DFT results

PBE+D3(BJ) gives B2NP in P-6m2 (under 6 GPa pressure) a length of lattice vector a of 2.886 Å, a lattice parameter c of 5.928 Å, a ρ of 2.586 g/cm3, a mean nearest-neighbour distance of 1.666 Å, a minimum first-shell distance around B of 1.666 Å and a longest center-to-vertex distance in the B coordination polyhedron of 1.666 Å.
PBE predicts that FeRuCo2Ni2 in Pm (+1% uniaxial strain along [010]) has a length of lattice vector a of 4.387 Å, a lattice constant b of 2.563 Å, a lattice parameter c of 6.204 Å, a ρ of 9.335 g/cm3, a mean nearest-neighbour distance of 2.508 Å and a minimum first-shell distance around Fe of 2.539 Å.
PBE gives Ho2CoGe2 in C2/m a length of lattice vector a of 10.39 Å, a lattice constant b of 4.179 Å, a lattice parameter c of 10.16 Å and an angle between the a and c axes of the conventional cell of 117.5 deg.
PBE+U predicts that Rb2K2Mn3O6 in C2/m has a length of lattice vector a of 10.04 Å, a lattice constant b of 6.395 Å, a lattice parameter c of 8.217 Å and an angle between the a and c axes of the conventional cell of 90.40 deg.
PBE predicts that GdFePt in Imma (+2.4% equibiaxial strain in (001)) has a length of lattice vector a of 5.209 Å, a lattice constant b of 5.704 Å, a lattice parameter c of 7.397 Å, a ρ of 12.33 g/cm3, a mean nearest-neighbour distance of 2.768 Å and a minimum first-shell distance around Gd of 3.026 Å.
PBEsol predicts that SiGe in Imm2 (-1.5% biaxial strain in the (001) plane) has a length of lattice vector a of 3.858 Å, a lattice constant b of 6.672 Å, a lattice parameter c of 6.857 Å, a ρ of 3.791 g/cm3, a mean nearest-neighbour distance of 2.359 Å and a minimum first-shell distance around Si of 2.351 Å.
PBEsol gives Mg2SnO4 in Pbam a length of lattice vector a of 5.168 Å, a lattice constant b of 9.826 Å, a lattice parameter c of 3.076 Å, a ρ of 4.919 g/cm3 and a mean nearest-neighbour distance of 2.035 Å. Experimentally, Mg2SnO4 (Fd-3m) has a density of 4.74 g/cm³.
PBE+U predicts that EuCo10Si2 in P4/nmm has a length of lattice vector a of 8.339 Å and a lattice parameter c of 4.596 Å.
PBEsol predicts that Ba2HgFeS4 in P4/mmm (-1% equibiaxial strain in (110)) has a length of lattice vector a of 4.529 Å, a lattice parameter c of 10.48 Å, a ρ of 5.092 g/cm3, a mean nearest-neighbour distance of 2.510 Å, a minimum first-shell distance around S of 2.265 Å and a longest center-to-vertex distance in the S coordination polyhedron of 2.363 Å.
r²SCAN predicts that hcp Rh in P63/mmc (under 1.5 GPa pressure) has a length of lattice vector a of 2.702 Å, a lattice parameter c of 4.347 Å, a ρ of 12.44 g/cm3, a mean nearest-neighbour distance of 2.675 Å, a minimum first-shell distance around Rh of 2.675 Å and a longest center-to-vertex distance in the Rh coordination polyhedron of 2.702 Å. As measured, Rh (ccp, Fm-3m) at ambient pressure has a density of 12.41 g/cm³ (293 K).
r²SCAN predicts that MgMn2O4 in I41/a (remark: not the ground state) has a length of lattice vector a of 6.049 Å, a lattice parameter c of 8.247 Å, a ρ of 4.362 g/cm3 and a mean nearest-neighbour distance of 1.939 Å.
PBE gives MgFe6In6 in P6/mmm a length of lattice vector a of 5.307 Å and a lattice parameter c of 9.224 Å.